DFT results

formula & space group & case & theory & remark & result \\
\hline
diamond cubic Si & Fd-3m, cubic & chromium substitutional, charge 0, spin 1, about Td symmetry, nucleus: Cr with 4 Si at 2.44 to 2.45 Å, part of the defect and with the most spin & r²SCAN on HSE06 geometries & may be spin-contaminated & net unpaired spin inside the atomic Voronoi polyhedron 3.055 electrons \\
gas-phase dissociative electron attachment e⁻ + SiEt(NMe2)2 → Si(NMe2)2 + C2H5⁻ & - & - & r²SCAN-D4//ωB97X-D3(BJ) & not checked against measurements & minimum energy thermochemically required for the reaction at 0 K 2.05 eV \\